| compound | system | method | remark | result |
|---|---|---|---|---|
| amorphous InGaZnO₄ cooled from the melt at 270 K/ps | O atom (bonded to 1 In, 1 Ga and 1 Zn; 3.60 Å from the defect) at an O vacancy (charge 0; the missing O was bonded to 2 In and 1 Zn; nearest metals Zn at 1.7 Å, In at 1.8 Å, In at 2.3 Å, Ga at 3.2 Å and Ga at 3.2 Å) | r2SCAN | such values missed their lab check; a learned potential made the glass | electric quadrupole coupling constant C_Q of the O-17 nucleus 5.14 MHz; electric field gradient asymmetry parameter 0.23 |
| amorphous indium gallium zinc oxide with an atomic ratio of In:Ga:Zn = 1:3:6 | O atom (bonded to 1 In, 1 Ga and 2 Zn; to 1 In, 1 Ga and 1 Zn without the defect; 3.91 Å from the defect) at interstitial H (charge -1; as a hydroxyl; nearest metals Zn at 2.4 Å, Zn at 2.4 Å, Zn at 2.6 Å, Ga at 2.7 Å and Ga at 2.8 Å) | LAK on r²SCAN geometries | such values missed their lab check; a learned potential made the glass; metals trap two of the electrons, and in HSE06 such forms are almost never as stable as charge +1; includes a lasting rearrangement of the glass; the sign means little, as η is near 1 | electric quadrupole coupling constant C_Q of the O-17 nucleus -3.22 MHz |
| amorphous In-Zn-O with In:Zn = 1:3 | O atom (bonded to 1 In and 3 Zn; 2.80 Å from the defect) at interstitial H (charge +1; as a hydroxyl; nearest metals Zn at 2.3 Å, Zn at 2.3 Å, Zn at 2.5 Å, Zn at 2.5 Å and In at 2.6 Å) | HSE06 on r²SCAN geometries | such values missed their lab check; a learned potential made the glass; the sign means little, as η is near 1 | electric quadrupole coupling constant C_Q of the O-17 nucleus 1.49 MHz |
| amorphous In-Zn oxide (In:Zn = 1:2) | O atom (bonded to 4 Zn; 2.81 Å from the defect) at interstitial H (charge -1; as H on metal; nearest metals Zn at 1.6 Å, Zn at 1.8 Å, Zn at 2.3 Å, Zn at 3.1 Å and In at 3.3 Å) | LAK on r²SCAN geometries | such values missed their lab check; a learned potential made the glass; usually not the lowest form at this charge; includes a lasting rearrangement of the glass | electric quadrupole coupling constant C_Q of the O-17 nucleus 1.85 MHz |